Simulation summary

an O vacancy with added H near the interface of amorphous La2O3 on amorphous SiO2, 1.6 Å into the amorphous SiO2 from interface 1 | DFT-HSE06 (remark: one site in one model) | total spin magnetic moment (q = -1): 0.00 μB | nearest-neighbor distance of the H atom, to Si, charge state -1: 1.471 Å | atomic charge of H in the intrinsic atomic orbital basis, charge state -1: -0.19 e
Se vacancy with added 2 F near the interface of amorphous Al2O3 on monolayer WSe2, 1.6 Å from interface 1 in monolayer WSe2 | HSE06+D3(BJ) (remark: one site in one model) | total spin magnetic moment (q = -1): 1 μB | Hirshfeld spin population of the most spin-polarized atom, W, charge state -1: 0.78 μB
Ga_As centre near the interface of Al2O3-capped In0.5Ga0.5As(110), at 9.1 Å into In0.5Ga0.5As off interface 2, the In0.5Ga0.5As (110) lower face bordering Al2O3, with bonds to 2 Ga and 2 In | DFT-HSE06 (remark: one site in one model) | total spin magnetic moment (q = -2): 0.00 μB | nearest-neighbour distance of the Ga atom (Ga–Ga), q = -2: 2.390 Å | atomic charge of Ga in the intrinsic atomic orbital basis, charge state -2: -0.46 e
an O vacancy with added NH near the interface of amorphous SiO2 on β-Ga2O3(-201), 1.0 Å into the β-Ga2O3 from interface 1 | DFT-HSE06 (remark: one site in one model; the passivant doesn't stay bonded at the defect) | total spin magnetic moment (q = +2): 0.00 μB
boron substituting for silicon with added hydrogen close to the interface between SiO2 and Si(001), 0.6 Å on the silicon side of interface no. 1 | DFT-HSE06 (remark: one site in one model) | total spin magnetic moment (q = -1): 1 μB | Hirshfeld spin population of the most spin-polarized atom, Si, charge state -1: 0.22 μB
an O vacancy with added N near the interface of amorphous HfO2 on amorphous SiO2, 1.2 Å into the amorphous HfO2 from interface 1 | DFT-HSE06 (remark: one site in one model) | total spin magnetic moment (q = -1): 0.00 μB | nearest-neighbor distance of the N atom, to Hf, charge state -1: 2.008 Å | atomic charge of N in the intrinsic atomic orbital basis, charge state -1: -0.90 e
regular Si atom (as a self-trapping site) near the interface of HfO2/SiO2 on Si0.75Ge0.25(001) strained to Si, 2.4 Å into the amorphous SiO2 from interface 4, the lower (001) face of Si0.75Ge0.25 against SiO2, at a site bonded to 4 O | DFT-HSE06 (remark: one site in one model) | total spin magnetic moment (q = 0): 0.00 μB
O vacancy with added F near the interface of orthorhombic Hf0.5Zr0.5O2(100) on amorphous SiO2, in o-Hf0.5Zr0.5O2, 5.9 Å away from interface 1 | DFT-HSE06 (remark: one site in one model) | total spin magnetic moment (q = +1): 0.00 μB | nearest-neighbor distance of the F atom, to Zr, charge state +1: 2.148 Å | atomic charge of F in the intrinsic atomic orbital basis, charge state +1: -0.50 e